Calculated properties

formula, system, theory, remark, result
bimolecular gas-phase abstraction step Cl + Al(C2H5)3 → Al(C2H4)(C2H5)2 + HCl, -, ωB97X-D3(BJ), -, r(C–H) of the reacting bond in the first reactant 1.10 Å; Mayer bond order of the reacting C-H bond in the first reactant 0.96; Hirshfeld stockholder charge of the first reactant's aluminum atom 0.57 e; reaction-centre C charge in the first reactant by Hirshfeld partitioning -0.12 e
gaseous SiH3(NEtMe), name: (ethylmethylamino)silane, binary-encounter-Bethe (BEB) theory on G0W0 levels//ωB97X-D3(BJ), not checked against measurements, total electron-impact ionization cross section at 70 eV 15.7 Å²; total electron-impact ionization cross section at 100 eV 15.1 Å²; total electron-impact ionization cross section at 200 eV 11.8 Å²; total electron-impact ionization cross section at 500 eV 6.79 Å²; total electron-impact ionization cross section at 1000 eV 4.08 Å²
the reaction Cu(CH3)* + H* → Cu* + CH4* on Al/Cu-terminated θ-CuAl2(101), -, harmonic transition-state theory on rev-vdW-DF2, this method missed its lab check on barriers, "log10 k_fwd (s⁻¹ per site, unit coverages) at 200 °C 1.5; log10 k_fwd (s⁻¹ per site, unit coverages) at 300 °C 3.7; log10 k_fwd (s⁻¹ per site, unit coverages) at 400 °C 5.2; log₁₀(k_−1/s⁻¹), reverse step, per site with θ = 1 for each reacting adsorbate, T = 300 °C -1.7"
amorphous Ga-Zn oxide (Ga:Zn = 1:5), "Zn atom (bonded to 4 O; 3.12 Å from the defect) at interstitial H (charge -1; as H on metal; nearest metals Zn at 1.6 Å, Ga at 2.6 Å, Zn at 2.7 Å, Zn at 3.0 Å and Ga at 3.0 Å)", r2SCAN, such values missed their lab check; a learned potential made the glass; usually not the lowest form at this charge; includes a lasting rearrangement of the glass, nuclear quadrupole coupling constant C_Q of ⁶⁷Zn 20.5 MHz; EFG tensor asymmetry 0.36
diffusion of the interstitial H in bulk tetragonal MoSi2, -, rev-vdW-DF2, the same calculation in r2SCAN missed its lab check, energy barrier for migration 0.35 eV
"α-quartz SiO2(10-10) with 7.6 vicinal silanols per nm², after adsorbing 6.1 HF per nm²", "reaction HF(g) → HF(surface, split or whole), 1.31 nm² surface cell", (RPA+rSE)@PBEsol//r2SCAN+rVV10, not checked against measurements, "coverage-averaged reaction energy, 0 → this coverage -0.80 eV"
"S-substituted 4H-SiC (P63mc, 6.25% of Si atoms replaced, dopant density 3.0×10²¹ cm⁻³)", "periodic supercell, dopant charge state q = 0, k site next to 4 C, undoped r2SCAN cell parameters, site point group Cs, SOC not included", r2SCAN, not checked against measurements; other states lie between the host-like edges, calculated E_LUMO − E_HOMO of the doped cell over the sampled k-points 0.393 eV
aqueous [TeOF3(OH)]²⁻ ion, "square-pyramidal coordination, total spin zero", B3LYP-D4/C-PCM with 12 explicit outer waters, -, mean length of the Te–F bonds 2.230 Å; average tellurium–oxo bond length 1.867 Å; d_avg(Te–OH) 2.005 Å; number of hydrogen bonds donated to outer-sphere water molecules 1; number of H-bonds accepted by the solute from the outer waters 8